1. monoclinic Ni$_{3}$Bi$_{2}$Te$_{2}$ in C2/m, monoclinic, (001) surface, film thickness 11.5 Å: PBEsol work function φ 4.30 eV
2. tetragonal CeRuSi$_{3}$ in I4mm, tetragonal, (100) surface, film thickness 8.3 Å: PBEsol work function φ 4.17 eV
3. InGaSeTe, iodine atom occupying a selenium lattice site ($\mathrm{I_{Se}}$) in a sheet, 1 in every 9 substituted: PBEsol (remark: doubtful) work function φ 4.24 eV
4. BaIr$_{4}$In$_{6}$, slab model of the (001) surface, ≈10-Å-thick layer with the outermost In substituted by Ga, indices in the ordered crystal's lattice basis: optB88-vdW work function φ 4.13 eV